Ba2La2O5 (Pbam)
functional: r2SCAN meta-GGA
elastic shear modulus: 25 GPa
Young's modulus (Y): 66 GPa

shandite-type Pd3Tl2S2
functional: r2SCAN meta-GGA
remark: on (0001)
r2SCAN-calculated potential of zero charge (PZC): -0.15 V
area-specific electrochemical double-layer capacitance at the r2SCAN level: 13.9 μF/cm²

FePt5Ga2 (Cmmm)
functional: r2SCAN meta-GGA
B0: 221 GPa

Zr3C2 (R-3m), boron in an interstitial position
functional: r2SCAN meta-GGA
relaxation volume of one B interstitial: 7.0 Å3
change in total magnetization of the cell upon insertion of one B atom: 0.00 μB

InGeS3 (P-31m)
functional: HSE06+D3
computed band gap: 1.9 eV

CO (Pnma)
functional: HSE06+D3
computed direct band gap: 7.79 eV
D_calc: 1.03 g/cm^3
E_hull (compound itself excluded from the hull): 662 meV atom⁻¹
observed: CO (solid, P213): density = 1.05 g/cm³ (corrected to 0 K)

FeCo4Al3 (P4/mmm)
functional: r2SCAN, from the Fermi surface
mean free-carrier plasma frequency ωpl: 3.84 eV

Cd4Ta2O9 (P-3c1)
functional: HSE06 hybrid DFT
computed direct band gap: 3.94 eV
computed band gap with SOC: 3.88 eV
D_calc: 8.11 g/cm^3
E_hull (compound itself excluded from the hull): -2 meV atom⁻¹

Zr3Rh4Ga8 (Fm-3m)
functional: r2SCAN meta-GGA
elastic shear modulus: 66 GPa
Young's modulus (Y): 174 GPa

Cu20TaO12(AsO4)7 (P1)
functional: r2SCAN+U
D_calc: 5.48 g/cm^3
E_hull (compound itself excluded from the hull): 25 meV atom⁻¹

CoCd3Zn4Sn8Sb16 (I-4)
functional: HSE06 hybrid DFT
computed band gap: 0.6 eV

(11-20) Cu3Pd13S7 surface (R3m)
functional: RPBE
E_surf: 0.7 J m⁻²

Y5HfRh6 (Immm), (100) surface
functional: r2SCAN meta-GGA
E_vac − EF: 3.6 eV

Ag16PtTa15O48 (R-3)
functional: r2SCAN meta-GGA
computed band gap: 0.0 eV

LaPr3Co8P8 (P4/mmm)
functional: r2SCAN meta-GGA
elastic shear modulus: 64 GPa
Young's modulus (Y): 162 GPa

Pb2Pa2O7 (Cmmm)
functional: r2SCAN meta-GGA
magnetic moment: 0.0 μB/atom